Calculated properties

Calculations on Mg substituting for Rh at the Σ3 (112)[1-10] symmetric tilt grain boundary in CsCl-type RhAl (most stable site, one solute atom per 0.87 nm²) with r2SCAN meta-GGA yield a shortest Mg-Rh distance from the solute of 2.54 Å, a shortest Mg-Al distance from the solute of 2.66 Å, a Bader charge of the Mg solute of 1.58 e and a Voronoi volume of the Mg solute of 14.8 Å³.